Crystal & Symmetry & System & Method & Remark & Result & experimental value \\
\hline
cubic Laves phase HfCo$_{2}$ & - & spins ferromagnetic & DFT-PBE & doubtful & spin polarization near the Fermi level -34.67 % & - \\
Mo2S2SeTe & P3m1 & - & DFT-HSE06 & - & computed lowest direct bandgap 1.668 eV & - \\
Co$_{3}$Pd$_{2}$Si$_{10}$ & C2/m & - & DFT-PBE & - & electronic density of states near the Fermi level (within about 0.4 eV) 0.229 states/eV per atom & - \\
NiCu$_{2}$Al$_{6}$ & P$\bar{3}$m1 & - & PET-OMat-S (machine-learned potential) & - & atomic volume 15.8 Å^3/atom & - \\
wurtzite ZnSe & P6$_{3}$mc & +2% biaxial strain in the (0001) plane & DFT (LDA) & - & computed lowest direct bandgap 0.811 eV & unstrained ZnSe (wurtzite, P63mc): band gap 2.8 eV (300 K, direct) \\
YScGa4N6 & Cm & - & rev-vdW-DF2 & - & effective mass of electrons 0.42 mₑ & - \\
BiInSb$_{4}$Te$_{9}$ & - & sheet, -0.8% biaxial strain in its plane & DFT-PBE & - & effective mass of electrons 0.54 mₑ & - \\
Cd2SSe & P3m1 & +3% uniaxial strain along [0001] & PBE+D3(BJ) & - & atomic volume 26.9 Å^3/atom & - \\
ordered NiGe$_{0.25}$Si$_{0.75}$ & Pm & -2.4% biaxial strain in the (001) plane & DFT (LDA) & - & electronic density of states near the Fermi level (within about 0.2 eV) 0.304 states/eV per atom; strain energy per atom 13.82 meV per atom; ⟨σ$_{∥}$⟩ (tension positive) -7.769 GPa & - \\
ordered Si$_{3.5}$Ge$_{1.5}$C$_{2}$ & R3m & at 1.5 GPa & rSCAN & - & electronic density of states near the Fermi level (within about 0.4 eV) 0.223 states/eV per atom & - \\
Cs2InPBr6 & P4/mmm & - & DFT-r2SCAN & doubtful & electronic density of states near the Fermi level (within about 0.2 eV) 0.151 states/eV per atom & - \\
ordered W$_{0.75}$Mo$_{0.25}$Se$_{2}$ & Pmm2 & +0.75% biaxial strain in the (010) plane & PBE+D3(BJ) & - & lattice constant a 3.302 Å; b-axis lattice constant 12.72 Å; c-axis length 5.720 Å; ρ$_{calc}$ 8.844 g cm⁻³; mean nearest-neighbour (NN) spacing 2.536 Å; shortest center-to-vertex distance in the Se coordination polyhedron 2.531 Å & - \\